Calculated properties

We ran HSE06 on Li at the Al position in ordered In0.25Al0.75P (P-43m, #215) (alloy with an ordered atomic arrangement) (remark: a charge may not be stable) and found that its highest thermodynamically stable charge state is 4 e. When interstitial Li in zinc-blende ZnS (F-43m) is calculated with r²SCAN with HSE06 band edges (remark: a lower state may be missing), the highest thermodynamically stable charge state is 1 e and the minimum stable charge state is 0.00 e. When Pd at the Ga position in ordered Ga0.25Al0.75P (P-43m, #215) (alloy with an ordered atomic arrangement) is calculated with HSE06, the highest thermodynamically stable charge state is 1 e and the minimum stable charge state is -2 e. When Ru at the In position in ordered In0.25Al0.75As (P-43m, #215) (alloy with an ordered atomic arrangement) is calculated with HSE06, the highest thermodynamically stable charge state is 1 e and the minimum stable charge state is -2 e. We ran DD-RSH-CAM on interstitial Li in MgZn7Se8 (F-43m) (an ordered alloy) (remark: a lower state may be missing; this method missed its lab check) and found that its highest thermodynamically stable charge state is 1 e and its minimum stable charge state is 0.00 e. We ran r²SCAN+rVV10 with HSE06 band edges on Ta on Al's site in GaAlSb2 (P-4m2) (an ordered alloy) and found that its highest thermodynamically stable charge state is 1 e and its minimum stable charge state is 0.00 e. We ran DD-RSH-CAM on Br at the As position in ordered AlSb0.5As0.5 (P-4m2, #115) (alloy with an ordered atomic arrangement) (remark: a further charge may be stable) and found that its highest thermodynamically stable charge state is 2 e and its minimum stable charge state is 0.00 e. When interstitial Ni in MgZnO2 (Pmc21) (an ordered alloy) is calculated with r²SCAN with HSE06 band edges (remark: a lower state may be missing; a further charge may be stable), the highest thermodynamically stable charge state is 2 e and the minimum stable charge state is 0.00 e. We ran DD-RSH-CAM on interstitial Cl in ferroelectric LiNbO3 (R3c, #161) (remark: a lower state may be missing; the guest may have taken a host atom's site; a further charge may be stable; this method missed its lab check) and found that its highest thermodynamically stable charge state is 5 e. We ran DD-RSH-CAM on vanadium at the Al position in ordered Ga0.125Al0.875N (Cm, #8) (ordered compound, not a random alloy, Wyckoff site 4b, 4 × N at d_avg = 1.89 Å) (remark: this method missed its lab check) and found that its highest thermodynamically stable charge state is 2 e and its minimum stable charge state is -1 e. When Rh on Ce's site in ceria (CeO2) (Fm-3m) is calculated with r²SCAN with HSE06 band edges (remark: a charge may not be stable; a further charge may be stable), the highest thermodynamically stable charge state is 7 e. We ran HSE06 on vanadium (V, which isn't a vacancy) on C's site in Si2CN4 (Aea2) (remark: this method missed its lab check) and found that its highest thermodynamically stable charge state is 1 e. When interstitial Na in ordered AlSb0.125As0.875 (F-43m, #216) (alloy with an ordered atomic arrangement) is calculated with r²SCAN with HSE06 band edges (remark: a lower state may be missing), the highest thermodynamically stable charge state is 1 e and the minimum stable charge state is 0.00 e. When Pt at the Al position in zinc-blende AlP is calculated with HSE06, the highest thermodynamically stable charge state is 1 e. We ran r²SCAN with HSE06 band edges on interstitial Pt in PbZrO3 (Pbam, #55) (remark: a lower state may be missing; a further charge may be stable) and found that its highest thermodynamically stable charge state is 4 e and its minimum stable charge state is -4 e. We ran DD-RSH-CAM on Pd at the Ga position in GaP and found that its highest thermodynamically stable charge state is 1 e. We ran HSE06 on Fe at the Al position in luzonite Ga0.75Al0.25As (P-43m, #215) (alloy with an ordered atomic arrangement) (remark: this method missed its lab check) and found that its highest thermodynamically stable charge state is 0.00 e and its minimum stable charge state is -1 e. We ran HSE06 on Fe at the Ti position in rutile TiO2 (P42/mnm, #136) (remark: a further charge may be stable; this method missed its lab check) and found that its highest thermodynamically stable charge state is 3 e and its minimum stable charge state is -2 e. When interstitial Ti in tetragonal GeO2 is calculated with r²SCAN with HSE06 band edges (remark: a lower state may be missing; a further charge may be stable), the highest thermodynamically stable charge state is 4 e and the minimum stable charge state is 0.00 e. We ran r²SCAN+rVV10 with HSE06 band edges on Se at the Sb position in ordered AlSb0.75As0.25 (P-43m, #215) (alloy with an ordered atomic arrangement) (remark: this method missed its lab check) and found that its highest thermodynamically stable charge state is 1 e and its minimum stable charge state is 0.00 e. When H at the S position in 3R-MoS2 (3a site, CN = 3 (Mo), d_avg = 2.40 Å) is calculated with DD-RSH-CAM (remark: a charge may not be stable; this method missed its lab check), the highest thermodynamically stable charge state is 1 e. When interstitial Li in ordered GeSe0.25S0.75 (P-1, #2) (alloy with an ordered atomic arrangement) is calculated with DD-RSH-CAM (remark: a lower state may be missing; this method missed its lab check), the highest thermodynamically stable charge state is 1 e and the minimum stable charge state is 0.00 e. We ran HSE06 on interstitial Zn in ordered Ga0.75Al0.25P (P-43m, #215) (alloy with an ordered atomic arrangement) (remark: a further charge may be stable; a lower state may be missing; this method missed its lab check) and found that its highest thermodynamically stable charge state is 2 e. We ran DD-RSH-CAM on W at the Sb position in stibnite Sb2S3 (4c Wyckoff site, 5 S neighbors, mean distance 2.70 Å) and found that its highest thermodynamically stable charge state is 3 e.